Simulation summary

Calculations on KLa₂NbO₆ [C2/m] ((001) biaxial strain, ε = +1%) with HSE06 hybrid DFT yield a volume of 16 A^3/atom.
Calculations on Mg2AuAl3 [R-3m] with r2SCAN meta-GGA yield a volume of 18 A^3/atom.
With PET-OMAD-S (machine-learned potential), we obtain for Cs₂Ag₂Cd₂Te₃Se [C2] a volume of 31 A^3/atom.
Calculations on MoWNb2S4Se4 [Pmm2] with GFN1-xTB (tight binding) (remark: doubtful: it relaxed to a cell whose proportions differ from the given one's by over 8%) yield a volume of 17 A^3/atom.